Calculated properties

Crystal; Space group; Case; Theory; Energy relative to the unstrained cell [meV/atom]; Uniaxial stress, positive in tension [GPa]
rhombohedral Ga₅P₃As₂; No. 160; -0.5% uniaxial strain along [0001]; GFN1-xTB (tight binding); 0.205; -0.567